DFT results

Calculations on Ge1 O8 Si3 [P312] with WC (remark: doubtful: it includes the strain energy of another functional's geometry) yield a relative energy vs. P3 ordering of 0.301 meV per atom.